First-principles data

compound; symmetry; case; theory; result
Fe(SeO3)2; P21/c; -; r2SCAN+U; Fe local moment 3.49 Bohr magnetons
monoclinic Pu2TeF3; C2/m; -; r2SCAN; "NN Pu–F separation 2.38 Å; NN Pu–Te separation 3.31 Å"
monoclinic Na3Cd2IrO6; C2/m; recoil-free γ-ray resonance absorption by iridium-193; r2SCAN; Ir Mössbauer isomer shift with respect to iridium metal -0.09 mm/s
Ba3Ho2WO9; P-3m1; -; r2SCAN shifted to the HSE06 gap; "long-wavelength limit of the optical refractive index n_∞ 2.04; high-frequency dielectric constant 4.17; refractive index at 589 nm 2.09; long-wavelength birefringence 0.003; birefringence (λ = 589 nm) 0.004; Abbe number V_d 28"
CuMn2O4; I41/amd; -; r2SCAN+U; "reflectance dip wavelength 490 nm; minimum reflectance of the dip 9 %"
monoclinic La4RuAu; C2/c; -; r2SCAN; "5d orbital population per La atom (occupied states) 2.2; occupied La 5d band centre relative to E_F -1.59 eV; 4f orbital population per La atom (occupied states) 0.2; occupied La 4f band centre relative to E_F -1.55 eV; 4d orbital population per Ru atom (occupied states) 7.3; occupied Ru 4d band centre relative to E_F -2.24 eV"
tetragonal Rb2TaSBr5; I4mm; -; r2SCAN+rVV10; B_0 18 GPa
monoclinic Ca2AcRuO6; Pc; -; r2SCAN; average spin moment per Ru atom including induced moments 3 Bohr magnetons
FeAuO; Cm; -; r2SCAN; formation enthalpy -0.75 eV/atom
La3Cu2Al4; C2/m; -; r2SCAN; "NN Cu–Al separation 2.45 Å; NN La–Cu separation 3.13 Å; NN La–Al separation 3.21 Å"
tetragonal Cu12AuGa3; P4/mmm; -; r2SCAN; DOS at the Fermi level (SOC included) 0.28 per eV per atom
tetragonal Ti2In3; P4/m; -; r2SCAN; "logarithmic volume derivative of the magnetic moment 6.00; bulk modulus under hydrostatic loading 86.8 GPa"